DFT results

Q: What does MACE-MPA-0 (machine-learned potential) give for HfZrTiSiO8 (I-4m2)?
A: The enthalpy of formation is -3.32 eV atom⁻¹.

Q: What does PET-OMat-S+D3(BJ) (machine-learned potential) give for an atomically thin sheet of Bi4AsTe4Cl (C2/m) (1L)?
A: The enthalpy of formation is -0.18 eV atom⁻¹.

Q: What does PBEsol give for MgPbCSe (R3m)?
A: The enthalpy of formation is 0.60 eV atom⁻¹.

Q: What does PBEsol give for GaAlSb2 (Cm)?
A: The enthalpy of formation is -0.11 eV atom⁻¹.